First-principles data

Formula & Case & Functional & Ionization potential [eV] \\
\hline
CoCl2 & sheet, +3.6% biaxial strain in its plane & RPBE & 6.54 \\